Computed values

At the BEEF-vdW on rev-vdW-DF2 geometries level, an ordered monolayer of C6H6O (R-OH → RO* + H*, R = phenyl, H* on a surface anion) on bare α-Al2O3(1-102) (2.74 molecules per nm², 2 per cell) (remark: this kind of calculation missed its lab check; such changes were mostly too negative) shows a change in work function after coating, taken as the vacuum-level step with band bending neglected of -0.31 eV.

At the r2SCAN+rVV10//rev-vdW-DF2 level, Ir(EtCp)(chd) adsorbed on Ir(111) precovered with 5.6 NH per nm² (1.61 nm² cell, chd: 1,3-cyclohexadiene) (remark: the same calculation in rev-vdW-DF2 missed its lab check on clean surfaces; the layer rearranges into a lower form than its reference; the search may have missed a lower arrangement of the layer) shows an adsorption energy (negative values indicate binding) of -1.04 eV.

At the ωB97M-V/SMD//B3LYP-D4 with no outer waters level, the [Sn(SO4)2]²⁻ dianion in the aqueous phase (distorted pyramidal, with the ion at the apex, singlet, ligand bound by 4 sulfuryl O; ligand, in any protonation state: sulfate) shows a net atomic charge of tin from intrinsic atomic orbitals of 1.15 e and an IAO ligand charge q(SO4), mean per ligand of -1.57 e.

At the harmonic transition-state theory on r2SCAN+rVV10//rev-vdW-DF2 level, the reaction Mo((CH3)3CN)2(N(CH3)2)2* + O* → Mo(CH3C(CH2)(CH3)N)((CH3)3CN)(N(CH3)2)2* + OH* on Mo(321) precovered with 7.8 O per nm² (surface cell area 1.67 nm²) (remark: the same calculation in rev-vdW-DF2 missed its lab check on clean surfaces' barriers; the layer rearranges into a higher form than its reference, and a lower one may exist; it may split as it lands; may be too fast, as any rise to the separated fragments isn't counted) shows a log10 of the site-normalized forward rate constant in s⁻¹ at unit coverages, 200 °C of -1.5, a log10 of the site-normalized forward rate constant in s⁻¹ at unit coverages, 300 °C of 0.9 and a log10 of the site-normalized forward rate constant in s⁻¹ at unit coverages, 400 °C of 2.6.